Computed values

DFT-HSE06 run on W4Se5Te3 in P3m1, no. 156, +3% strain applied along the [1-100] axis finished: computed smallest direct gap = 0.663 eV
DFT-PBEsol run on PtNiSb2 in P-3m1, no. 164 finished: density of states within about 0.2 eV of the Fermi level = 0.549 states/eV per atom, mean Fermi velocity = 6.448 10⁵ m/s, shear modulus (Hill average) = 44.95 GPa, Young's modulus (Hill average) = 121.3 GPa, elastic constant C11 = 183.3 GPa, elastic constant C12 = 105.8 GPa
MS-PBEl run on Ti4N in Cmmm, no. 65 finished: density of states within about 0.2 eV of the Fermi level = 0.604 states/eV per atom
vdW-DF3-opt2 run on AlHgSCl in P3m1, no. 156 finished: energy of formation = -1.05 eV per atom
optB88-vdW run on IrCoGe2 in Pmn2_1, no. 31 finished: density of states within about 0.4 eV of the Fermi level = 0.721 states/eV per atom, energy of mixing from CoGe and IrGe in the Pnma structure = 4.898 meV/atom
DFT-r2SCAN run on MgCa2Se3 in P-3m1, no. 164 finished: hole mass (harmonic mean over directions) = 0.448 m_e
N12 run on ZnRbAs in P4/nmm, no. 129 finished: lowest optical phonon at the zone centre (negative if imaginary) = 57.43 cm⁻¹
r²SCAN+D3(BJ) run on δ-AuSn in P63/mmc, +1.2% biaxial strain in the (0001) plane finished: density of states within about 0.2 eV of the Fermi level = 0.313 states/eV per atom, mean Fermi velocity = 12.11 10⁵ m/s, energy relative to the unstrained cell = 3.528 meV/atom, mean in-plane stress, positive in tension = 2.030 GPa
PBEsol+D3(BJ) run on AlIn4CuS8 in P-42m, no. 111 finished: mean electron mass = 0.18 electron masses
DFT-PBEsol run on Cd3MgSe2Te2 in Amm2, no. 38 finished: bulk modulus = 45 GPa
SCAN run on Nb2Ta3 in R-3m, no. 166 finished: density of states within about 0.2 eV of the Fermi level = 1.286 states/eV per atom
GFN1-xTB (tight binding) run on Al6As5Sb in P3m1, no. 156 finished: volume = 22.2 Å³ per atom